Task: estimate the r2SCAN result for RuCdSn₄ (I4/mcm).
Answer: magnetic moment 0.00 μB per atom

Task: estimate the r2SCAN+rVV10 result for CsCu₃O₂ (P3̄m1).
Answer: magnetic moment 0.00 μB per atom

Task: estimate the r2SCAN result for Ta₅SnSi₂ (I4/mcm).
Answer: magnetic moment 0.00 μB per atom

Task: estimate the r2SCAN result for NpNiB₄ (I4/mmm) (remark: the magnetic order is undecided).
Answer: magnetic moment 0.67 μB per atom

Task: estimate the r2SCAN+rVV10 result for LiHgVO₄ (P4̄2₁m).
Answer: magnetic moment 0.00 μB per atom

Q: What does r2SCAN give for Li₂TcCl₆ (P3̄1c)?
A: The magnetic moment is 0.00 μB per atom.

Q: What does r2SCAN give for Ni₂Te₃ (P6₃/mmc)?
A: The magnetic moment is 0.00 μB per atom.

Q: What does PBE give for BeCN₂H(NH₂) (Cc)?
A: The magnetic moment is 0.00 μB per atom.